Simulation summary

K2ZrF6 (space group Cmcm) was studied in r2SCAN, where its formation energy equals -3.69 eV atom⁻¹.
TlSrFe2Cl8 (space group C2/m) was studied in r2SCAN+U+rVV10, where its formation energy equals -1.47 eV atom⁻¹.
PdBrF (space group R-3m) was studied in r2SCAN+rVV10, where its formation energy equals -0.85 eV atom⁻¹.
Ca8Pt2Bi (space group C2/m) was studied in r2SCAN, where its formation energy equals -0.65 eV atom⁻¹.